Computed values

NaCuS (P63/mmc) / TASK / hole mass (harmonic mean over directions) 0.403 m_e